Simulation summary

## amorphous InGaZnO4 of low density (5.53 g/cm³), O atom (neighbours Ga at 1.91 Å (which has 5 O), Zn at 2.01 Å (4 O), Zn at 2.03 Å (4 O), Zn at 2.19 Å (5 O)), defect-free, quenched sample 5
LAK ΔSCF on r²SCAN geometries results
remark: not checked against measurements; a learned potential made the glass
core-electron binding energy shift ΔCEBE of O 1s from the O mean in the defect-free film: 0.09 eV

## amorphous In-Ga-Zn-O (In:Ga:Zn = 10:1:1), O atom (neighbours In at 2.09 Å (which has 5 O), In at 2.10 Å (5 O), In at 2.21 Å (6 O); 2.7 Å from the defect) at an O vacancy holding one H (charge +1; as H on metal; the missing O was bonded to 3 In and 1 Zn; nearest metals In at 2.1 Å, In at 2.2 Å, Zn at 2.4 Å, In at 2.8 Å and In at 3.4 Å)
LAK ΔSCF on r²SCAN geometries results
remark: not checked against measurements; a learned potential made the glass; without the cell's charged background, about 0.2 eV higher per unit of positive charge
core-electron binding energy shift ΔCEBE of O 1s from the O mean in the defect-free film: -0.20 eV

## MgO (Fm-3m), interstitial H, charge +1, atom: O with 1 H at 0.98 Å and 6 Mg at 2.17 to 2.29 Å, 1.0 Å from the defect
PBEsol ΔSCF on r²SCAN geometries results
remark: such values missed their lab check; r2SCAN's shift here is over 25% off that measured for like bonds
O 1s core-level shift relative to the perfect crystal: 3.01 eV

## clean Ru(0001), O atom (bonded to C, and to 3 Ru of the surface) of intact adsorbed acetone, coverage 0.99 per nm²
RPBE ΔSCF on r²SCAN+rVV10 geometries results
remark: not checked against measurements
core-level O 1s binding-energy shift (relative to O bonded to C in gaseous acetone, after adding the adsorbate-free surface's work function): -1.31 eV

## amorphous Al2O3 on amorphous InGaZn4O7, O atom (bonded to 1 Sn at 1.97 Å, 1 In at 2.15 Å and 2 Zn at 2.15 to 2.25 Å; bonded to the added Sn; 3.6 Å into the amorphous InGaZn4O7 from the interface) at Sn on Zn's site with added H (charge +3; 3.3 Å into the amorphous InGaZn4O7 from the interface) in a stack
r²SCAN ΔSCF on HSE06 geometries results
remark: atoms' shifts narrowly missed their lab check; one small model of the interface
O 1s core-electron binding energy shift (ΔCEBE), zeroed at the interior average of the amorphous InGaZn₄O₇ film without the defect: 1.32 eV

## α-Al₂O₃ (0001) (hydroxylated, bridging OH: 15.3 nm⁻²), O atom (bonded to H and C) of intact adsorbed CF3COOH, coverage 0.73 per nm²
r²SCAN ΔSCF on r²SCAN+rVV10 geometries results
remark: not checked against measurements; partly dissociated, with a bond stretched by over 18%
O 1s core-level shift with respect to the O atom bound to H and C in gaseous CF₃COOH: -4.21 eV
initial-state part of the O 1s shift (relative to O bonded to H and C in gaseous CF3COOH): -2.55 eV
final-state (screening) part of the O 1s shift (relative to O bonded to H and C in gaseous CF3COOH): -1.66 eV

## rutile GeO₂ (P4₂/mnm), Si-on-Ge substitution adjacent to a missing O atom, charge +2, atom: O with 1 Si at 1.65 Å and 2 Ge at 1.89 Å, 1.7 Å from the defect
r²SCAN ΔSCF results
remark: such values missed their lab check
O 1s core-level shift relative to the perfect crystal: 1.41 eV
O 1s BE shift due to initial-state effects, relative to the perfect lattice: 1.01 eV
final-state relaxation contribution to the O 1s BE shift from the perfect-lattice value: 0.40 eV

## α-cristobalite SiO₂(101) surface with 4.9 single silanol groups per nm², O atom (in C2H8AlHfO3; bonded to Al and Hf; accepting an H bond from O) of the adsorbed product of the step Hf-O-H* + AlMe3 → Hf-O-AlMe2* + CH4 (earlier: HfCl4 binds at O-H and loses Cl as HCl, then H2O replaces the grafted group's Cl with OH, releasing HCl (three times)), coverage 0.61 per nm²
HSE06 ΔSCF on r²SCAN+rVV10 geometries results
remark: not checked against measurements; the product may have lower forms
O 1s binding energy shift relative to O bonded to 2 H in gas-phase H₂O: -3.91 eV